crystal  space group  method  result
AsNNbTa  Cm, #8  r2SCAN meta-GGA  density 10.74 g/cm^3; average nearest-neighbor distance 2.351 Å; a-axis length 11.40 Å; lattice parameter b 3.117 Å; unit cell dimension c 6.558 Å; cell angle beta (conventional cell) 105.6 °
Ba$_3$CaTe$_4$  P4/mmm, #123  HSE06 hybrid DFT  density 4.856 g/cm^3; average nearest-neighbor distance 3.354 Å; a-axis length 4.893 Å; unit cell dimension c 13.75 Å; mean distance d$_{avg}$ of the 6 nearest atoms from the Te site 3.452 Å